Simulation summary

## C4HN5 [P21/c], +1% uniaxial strain along [100]
r²SCAN+D3(BJ) results
harmonic mean of the directional hole effective masses: 5.677 m_e

## HgSe [P3221], +2.4% axial strain along [1-100] at fixed cross-section
TASK results
harmonic mean of the directional hole effective masses: 1.405 m_e
measured: unstrained HgSe (zinc blende, F-43m): hole mass 0.78 m_e (single value)

## AlAsSSi [P3m1], -1% equibiaxial strain in (0001)
r²SCAN+D3(BJ) results
harmonic mean of the directional hole effective masses: 0.513 m_e
median of the energy distribution of optical transitions: 5.230 eV
strain energy per atom: 2.328 meV/atom
average of the two in-plane principal stresses (tension taken as positive): -1.661 GPa

## SSe2 [P21], -3.6% equibiaxial strain in (001)
GLLB-SC results
harmonic mean of the directional hole effective masses: 1.252 m_e

## C11H17NO3 [P1]
rVV10 results
remark: doubtful
harmonic mean of the directional hole effective masses: 4.470 m_e

## PbS2Se2Zn3 [Pmm2]
LDA results
harmonic mean of the directional hole effective masses: 0.327 m_e

## GeO8ScSiTa [I-4m2], +0.8% equibiaxial strain in (001)
r2SCAN results
harmonic mean of the directional hole effective masses: 2.886 m_e
strain energy per atom: 1.394 meV/atom
average of the two in-plane principal stresses (tension taken as positive): 2.975 GPa

## Ca3HfO7Ti [I4mm], pressurized to 12 GPa
LAK results
harmonic mean of the directional hole effective masses: 1.334 m_e

## Hg3Pb4S6Se [R3m], in the Cd4Hg3S6Se lattice
r2SCAN results
remark: doubtful: the gap is so narrow that the bands may be inverted
harmonic mean of the directional hole effective masses: 1.239 m_e

## C4H9NO4Se [Pc], +0.8% equibiaxial strain in (001)
r²SCAN+D3(BJ) results
harmonic mean of the directional hole effective masses: 2.333 m_e
strain energy per atom: 0.086 meV/atom
average of the two in-plane principal stresses (tension taken as positive): 0.166 GPa

## C10H4F2O2Te [Pnma]
r²SCAN+rVV10 results
harmonic mean of the directional hole effective masses: 3.918 m_e

## Cl2Sr2Te [R-3m]
r²SCAN+rVV10 results
harmonic mean of the directional hole effective masses: 0.717 m_e

## O12Sc6W [R-3], (0001) in-plane biaxial strain of +2.4%, no out-of-plane cell relaxation
PBEsol results
remark: doubtful
harmonic mean of the directional hole effective masses: 5.804 m_e

## C10H8BrSb3O2 [P21/m]
r²SCAN+rVV10 results
harmonic mean of the directional hole effective masses: 0.638 m_e

## As3CsK [Fmmm]
MS-PBEl results
harmonic mean of the directional hole effective masses: 0.542 m_e

## In2S3 [R-3c], +3.6% shear deformation between [11-20] and [1-100]
LDA results
remark: doubtful: the gap is so narrow that the bands may be inverted
harmonic mean of the directional hole effective masses: 0.626 m_e

## Mg2Se4Sn [I-42m]
GLLB-SC results
harmonic mean of the directional hole effective masses: 0.697 m_e

## Cd2GeN4Si [I-4]
PBEsol results
harmonic mean of the directional hole effective masses: 1.053 m_e

## tetragonal perovskite O3SnSr, uniaxial strain ∥ [110]: -3.6%
r²SCAN+D3(BJ) results
remark: doubtful
harmonic mean of the directional hole effective masses: 1.458 m_e

## C6H6N2O4Se [Cc]
r²SCAN+D3(BJ) results
remark: doubtful
harmonic mean of the directional hole effective masses: 2.650 m_e

## Cd2O5U [C2/c], +2% equibiaxial strain in (001)
r2SCAN results
remark: doubtful: two programs disagree under PBEsol
harmonic mean of the directional hole effective masses: 2.132 m_e

## BaBr6Si [Fm-3m]
PBEsol results
remark: doubtful
harmonic mean of the directional hole effective masses: 1.902 m_e

## O5Ta2 [Pbam], +2% axial strain along [100] at fixed cross-section
r2SCAN results
remark: doubtful
harmonic mean of the directional hole effective masses: 4.771 m_e

## Li2NaRh3Se6 [R-3]
TPSS results
harmonic mean of the directional hole effective masses: 1.507 m_e

## K2Te5 [C2/m]
MS1 results
remark: doubtful: the gap is so narrow that the bands may be inverted
harmonic mean of the directional hole effective masses: 0.362 m_e

## AuF5Pb [P-1]
rVV10 results
remark: doubtful
harmonic mean of the directional hole effective masses: 0.485 m_e

## F6GaSb [R-3]
LDA results
remark: doubtful
harmonic mean of the directional hole effective masses: 2.101 m_e

## O3-CoNaO2 [R-3m], uniaxial strain ∥ [1-100]: +1%
GLLB-SC results
remark: doubtful
harmonic mean of the directional hole effective masses: 3.985 m_e

## Mo2VReS8 [Imm2], +2.4% biaxial strain in the (010) plane, other dimensions held
r²SCAN+D3(BJ) results
remark: doubtful: the gap is so narrow that the bands may be inverted
harmonic mean of the directional hole effective masses: 0.751 m_e

## F3NS [Pnma], pressurized to 6 GPa
r2SCAN results
harmonic mean of the directional hole effective masses: 2.108 m_e

## cinnabar (HgS) [P3221], pressurized to 1.5 GPa
PBEsol+D3(BJ) results
harmonic mean of the directional hole effective masses: 1.074 m_e

## C3H20N4O10 [Fmm2], pressurized to 1 GPa
vdW-DF3-opt2 results
remark: doubtful
harmonic mean of the directional hole effective masses: 5.729 m_e